DFT results

r2SCAN meta-GGA run on RbScCl2F2 (P4/mmm) finished: density ρ = 2.83 g cm⁻³
r2SCAN meta-GGA run on rhombohedral C6Ca finished: density ρ = 2.58 g cm⁻³, decomposition energy ΔE_d (compound minus competing phases) = 35 meV atom⁻¹, atomization energy per atom = 6.89 eV atom⁻¹, DOS at E_F = 0.20 per eV per atom
r²SCAN+rVV10 run on AgCl5Ga (I-4, tetragonal) finished: density ρ = 3.57 g cm⁻³, decomposition energy ΔE_d (compound minus competing phases) = 20 meV atom⁻¹, atomization energy per atom = 2.84 eV atom⁻¹, DOS at E_F = 0.14 per eV per atom
r2SCAN meta-GGA run on Na2O6Si (P321, trigonal) finished: density ρ = 2.65 g cm⁻³, decomposition energy ΔE_d (compound minus competing phases) = 432 meV atom⁻¹, atomization energy per atom = 3.93 eV atom⁻¹
r2SCAN meta-GGA run on B4Cr4Zn (Immm, orthorhombic) finished: density ρ = 6.44 g cm⁻³, decomposition energy ΔE_d (compound minus competing phases) = 43 meV atom⁻¹, atomization energy per atom = 4.80 eV atom⁻¹, DOS at E_F = 0.32 per eV per atom
r2SCAN meta-GGA run on KRh6Sb4 (P-6m2, hexagonal) finished: density ρ = 9.40 g cm⁻³, decomposition energy ΔE_d (compound minus competing phases) = 9 meV atom⁻¹, atomization energy per atom = 4.42 eV atom⁻¹, DOS at E_F = 0.54 per eV per atom
r2SCAN meta-GGA run on CaIr2P2 (I4/mmm, tetragonal) finished: density ρ = 10.33 g cm⁻³, atomization energy per atom = 5.47 eV atom⁻¹, DOS at E_F = 0.391 per eV per atom
r²SCAN+rVV10 run on Cl2Cs2F4Ge (I4/mmm, tetragonal) finished: density ρ = 4.12 g cm⁻³, decomposition energy ΔE_d (compound minus competing phases) = 14 meV atom⁻¹, atomization energy per atom = 3.92 eV atom⁻¹
r²SCAN+rVV10 run on Se7Sn4Te (P3m1, trigonal) finished: density ρ = 5.88 g cm⁻³, atomization energy per atom = 3.34 eV atom⁻¹
r2SCAN meta-GGA run on PPd (P6_3/mmc, hexagonal) finished: density ρ = 7.33 g cm⁻³, decomposition energy ΔE_d (compound minus competing phases) = 235 meV atom⁻¹, atomization energy per atom = 4.01 eV atom⁻¹, DOS at E_F = 0.40 per eV per atom
r2SCAN meta-GGA run on Ge3S2Se (Cmc2_1, orthorhombic) finished: density ρ = 4.24 g cm⁻³, decomposition energy ΔE_d (compound minus competing phases) = 50 meV atom⁻¹, atomization energy per atom = 3.58 eV atom⁻¹
rev-vdW-DF2 run on K2PdF4 (C2/m) finished: density ρ = 3.56 g cm⁻³, decomposition energy ΔE_d (compound minus competing phases) = -22 meV atom⁻¹